First-principles data

trigonal Al5 As5 In1 Sb1 (space group P3m1), at 4 GPa
functional: HSE
calculated band gap: 1.4 eV

trigonal Ce1 Li3 Sb2 (space group P$\bar{3}$m1)
functional: B1WC
calculated band gap: 0.5 eV